DFT results

Compound	Symmetry	Case	Method	Remark	Formation energy [eV/atom]
CaCo2SiGe	I4mm	-	RPA@r²SCAN	-	-0.45
Pb3SnSe4	Pmm2	-	GGA-PBEsol	-	-0.51
ordered Ta0.5Nb0.5RuCoPt	Pmmm	(2,2) superlattice	OFR2	doubtful: it includes the strain energy of another functional's geometry	-0.40
ordered Pd3Se0.5S0.5	C2/m	(2,2) superlattice	GGA-PBEsol	-	-0.21
SrLiCuO2	Imma	(1,1) superlattice	HSE	-	-1.79
Rb2Pt3Se4	Fmmm	-	MS2	doubtful: it includes the strain energy of another functional's geometry	-0.65
ordered MnRhCoAl0.5Ga0.5	P-4m2	(1,1) superlattice	r²SCAN	-	-0.52
VZnGa2	I-4m2	-	vdW-DF	doubtful: it includes the strain energy of another functional's geometry	0.02
ordered K0.5Na0.5NbO3	P4/mmm	(1,1) superlattice	SevenNet-0 (machine-learned potential)	-	-2.45
BaGa3Si	I4mm	-	r²SCAN	-	-0.41
Ti4MnCr	Cmmm	(1,1) superlattice	AM05	doubtful: it includes the strain energy of another functional's geometry	-0.04
ordered Sr0.5Ca0.5MoO4	I-4	(1,1) superlattice	r²SCAN	-	-2.80
BaMgSbH	P4/nmm	-	GGA-PBEsol	-	-0.75
ordered Al0.5In0.5B2	Pmmm	(1,1) superlattice	PET-OMAD-S (machine-learned potential)	-	0.38
D019 Ti3Sn	-	-	GGA-PBEsol	-	-0.36
perovskite-type rubidium niobate	Amm2	-	RPA@r²SCAN	-	-2.64
SrNiPdGaSi	Pma2	2 + 2 superlattice	GGA-PBEsol	-	-0.64
ordered Ru2Si0.5Ge0.5	Pmc2_1	(1,1) superlattice	MACE-MPA-0 (machine-learned potential)	-	-0.24
Zr2Ti2Mn3Rh	P4mm	2 + 2 superlattice	r²SCAN	doubtful	-0.29
Fr2PtH2	I4/mmm	-	GGA-PBEsol	-	-0.24
Hf2CoPd	Amm2	-	GGA-PBEsol	-	-0.54
ordered SrNiCuSi0.5Ge0.5	P3m1	(2,2) superlattice	PET-OMat-S (machine-learned potential)	-	-0.36
Ba2Ag2In	Immm	-	GGA-PBEsol	-	-0.34
TaNb2Si2	P4/mbm	-	GGA-PBEsol	-	-0.70